## gas-phase reaction BHEt2 → BEt2 + H
PBE0-D3(BJ) results
initial-state B-H bond length for the ligand that is lost: 1.205 angstrom
Σ(Wiberg-Mayer bond orders) to the leaving ligand: 0.96
relaxed force constant of the bond that breaks: 352 N/m
net charge on the dissociating ligand in the undissociated reactant from Bader analysis: -0.64 e
electronic dissociation energy to frozen fragments: 439 kJ/mol

## gas-phase reaction BH2(OtBu) → BH(OtBu) + H
PBE0-D3(BJ) results
initial-state B-H bond length for the ligand that is lost: 1.201 angstrom
Σ(Wiberg-Mayer bond orders) to the leaving ligand: 0.96
relaxed force constant of the bond that breaks: 358 N/m
net charge on the dissociating ligand in the undissociated reactant from Bader analysis: -0.64 e
electronic dissociation energy to frozen fragments: 437 kJ/mol